1. LaAu2GaAl in I-4m2: DFT (r2SCAN) absorption of a small sphere in water (400 to 700 nm) 19 μm²/μm³, absorption of a small sphere in water (700 to 1350 nm) 6.0 μm²/μm³
2. TaCoAl5 in P4/mmm: DFT (r2SCAN) absorption of a small sphere in water (400 to 700 nm) 16 μm²/μm³, absorption of a small sphere in water (700 to 1350 nm) 6.9 μm²/μm³